wurtzite GaN in P63mc, Mn on Ga's site next to a vacancy of Ga, charge -3, spin 2, about Cs symmetry, nucleus: Mn with 4 N at 1.83 to 2.07 Å, part of the defect and with the most spin
functional: DD-PBE0 on HSE06 geometries
remark: not checked against measurements; may be spin-contaminated
quadrupole coupling eQVzz/h of ⁵⁵Mn: -30.9 MHz